Q: What does HSE06 on r²SCAN geometries give for a Ga atom (bonded to 4 O at 1.78 to 1.84 Å) in amorphous oxide of In and Ga in the atomic ratio 1:2 (pristine, quenched model 7) (remark: such values missed their lab check; a learned potential made the glass)?
A: The quadrupole coupling C_Q of ⁷¹Ga is 10.2 MHz.